DFT results

With r2SCAN+SOC, we obtain for HgSbAs(11-20) [P3m1] (9.9-Å-thick slab) an electron affinity (EA) of 4.02 eV.
With SG4, we obtain for the (010) surface of Ge5S2Se2Te [Cm] (7.8 Å film) an electron affinity (EA) of 3.96 eV.
Calculations on the (010) surface of CdHg2S3 [Cc] (6.2 Å film) with PBEsol+D3(BJ) yield an electron affinity (EA) of 4.51 eV.
With DFT-PBEsol, we obtain for the (010) surface of CsHgFCl2 [P21/m] (9.0 Å film) (remark: doubtful: the cells may differ in a second way, such as a distortion that only some of them made, so their differences needn't come from the stated change) an electron affinity (EA) of 3.50 eV.